1. gas-phase ion-pair formation e⁻ + Co(acac) → Co⁺ + acac⁻ + e⁻, acac: acetylacetonato: r2SCAN-D4//ωB97X-D3(BJ) (remark: not checked against measurements) thermodynamic threshold (T = 0 K) 9.13 eV
2. reaction HfF2(OH)(g) + e⁻ → HfF2⁺(g) + OH⁻(g) + e⁻: CCSD(T)//ωB97X-D3(BJ) (remark: not checked against measurements) thermodynamic threshold (T = 0 K) 11.49 eV
3. reaction AsOCl(g) + e⁻ → AsCl⁻(g) + O(g): ωB97M-V//ωB97X-D3(BJ) (remark: not checked against measurements) thermodynamic threshold (T = 0 K) 3.81 eV
4. gas-phase dissociative electron attachment e⁻ + BH2(OiPr) → BH(OiPr)⁻ + H: ωB97M-V//ωB97X-D3(BJ) (remark: not checked against measurements) thermodynamic threshold (T = 0 K) 4.30 eV
5. gas-phase dissociative ionization e⁻ + Bi(OtBu) → Bi⁺ + OtBu + 2 e⁻: B2GP-PLYP-D3(BJ)//ωB97X-D3(BJ) (remark: not checked against measurements; an atom's spin-orbit lowering may be too small) thermodynamic threshold (T = 0 K) 9.63 eV
6. gas-phase electron-impact dissociative ionization e + OsF4 → OsF3⁺ + F + 2e: ωB97M-V//ωB97X-D3(BJ) (remark: not checked against measurements; a ground state's spin is unsure) thermodynamic threshold (T = 0 K) 13.94 eV
7. the gas-phase dissociative ionization e⁻ + Ge(SiH3)2 → Ge(SiH3) + SiH3⁺ + 2 e⁻: r2SCAN-D4//ωB97X-D3(BJ) (remark: not checked against measurements) thermodynamic threshold (T = 0 K) 10.71 eV
8. gas-phase dissociative electron attachment e⁻ + PMe → P + CH3⁻: B2GP-PLYP-D3(BJ)//ωB97X-D3(BJ) (remark: not checked against measurements) thermodynamic threshold (T = 0 K) 2.70 eV
9. gas-phase electron-impact dissociative ionization e + GeCl2Br → GeClBr⁺ + Cl + 2e: CCSD(T)//ωB97X-D3(BJ) (remark: not checked against measurements) thermodynamic threshold (T = 0 K) 11.83 eV
10. reaction SiH4(g) + e⁻ → SiH3⁻(g) + H(g): CCSD(T)//ωB97X-D3(BJ) (remark: not checked against measurements) thermodynamic threshold (T = 0 K) 2.52 eV
11. gas-phase dissociative electron attachment e⁻ + Hacac → CH3CCHC(O)CH3 + OH⁻, parent molecule: acetylacetone (enol): PBE0-D3(BJ)//ωB97X-D3(BJ) (remark: not checked against measurements) thermodynamic threshold (T = 0 K) 3.53 eV
12. gas-phase EI fragmentation pathway BHBr2 + e⁻ → BHBr + Br⁺ + 2e⁻: r2SCAN-D4//ωB97X-D3(BJ) (remark: not checked against measurements) thermodynamic threshold (T = 0 K) 16.13 eV
13. gas-phase EI fragmentation pathway HOCO + e⁻ → CO2 + H⁺ + 2e⁻, parent molecule: hydroxyformyl radical: CCSD(T)//ωB97X-D3(BJ) (remark: not checked against measurements) thermodynamic threshold (T = 0 K) 13.55 eV
14. gas-phase dissociative ionization e⁻ + HCOOMe → CH3OCO + H⁺ + 2 e⁻, parent molecule: methyl formate: B2GP-PLYP-D3(BJ)//ωB97X-D3(BJ) (remark: this method's mean absolute error is over its lab check's limit) thermodynamic threshold (T = 0 K) 17.71 eV
15. gas-phase electron-impact dissociative ionization e + MoF2(NH2) → MoF(NH2)⁺ + F + 2e: B2GP-PLYP-D3(BJ)//ωB97X-D3(BJ) (remark: not checked against measurements) thermodynamic threshold (T = 0 K) 13.20 eV
16. gas-phase dissociative electron attachment e⁻ + GeMe3(OAc) → GeMe3⁻ + OAc: PBE0-D3(BJ)//ωB97X-D3(BJ) (remark: not checked against measurements) thermodynamic threshold (T = 0 K) 3.12 eV
17. process TaBr(g) + e⁻ → Ta⁺(g) + Br(g) + 2e⁻: PBE0-D3(BJ)//ωB97X-D3(BJ) (remark: not checked against measurements; a ground state's spin is unsure; an atom's spin-orbit lowering may be too small) thermodynamic threshold (T = 0 K) 11.03 eV
18. gas-phase dissociative ionization e⁻ + Ti(NH2)2(NMe2) → Ti(NH2)(NMe2)⁺ + NH2 + 2 e⁻: CCSD(T)//ωB97X-D3(BJ) (remark: not checked against measurements) thermodynamic threshold (T = 0 K) 10.30 eV
19. gas-phase dissociative electron attachment e⁻ + B(SiMe3)Cl2 → BCl2⁻ + SiMe3: ωB97M-V//ωB97X-D3(BJ) (remark: not checked against measurements) thermodynamic threshold (T = 0 K) 2.52 eV
20. Sn(OH)3 + Cl⁻ channel of DEA to gaseous SnCl(OH)3: PBE0-D3(BJ)//ωB97X-D3(BJ) (remark: not checked against measurements) thermodynamic threshold (T = 0 K) 0.15 eV
21. the gas-phase dissociative electron attachment e⁻ + ZrF4(PMe3) → ZrF4⁻ + PMe3: B2GP-PLYP-D3(BJ)//ωB97X-D3(BJ) (remark: not checked against measurements) thermodynamic threshold (T = 0 K) 0.41 eV
22. gas-phase dissociative ionization e⁻ + IrCp(py) → IrCp⁺ + pyridine + 2 e⁻, py: pyridine: r2SCAN-D4//ωB97X-D3(BJ) (remark: not checked against measurements) thermodynamic threshold (T = 0 K) 10.13 eV
23. the gas-phase ion-pair formation e⁻ + Rh(EtCp)(cod) → Rh(EtCp)⁻ + cod⁺ + e⁻, cod: 1,5-cyclooctadiene: PBE0-D3(BJ)//ωB97X-D3(BJ) (remark: not checked against measurements; the double hybrid and the other functionals disagree) thermodynamic threshold (T = 0 K) 11.40 eV
24. dipolar dissociation (DD) channel e⁻ + TaHCl3 → H⁻ + [TaCl3]⁺ + e⁻ (gas phase): PBE0-D3(BJ)//ωB97X-D3(BJ) (remark: not checked against measurements) thermodynamic threshold (T = 0 K) 9.73 eV